Calculated properties

| Crystal | Symmetry | Method | Incompressibility [GPa] |
|---|---|---|---|
| Dy$_{3}$GaO$_{6}$ | Cmc2$_{1}$ | r2SCAN | 157 |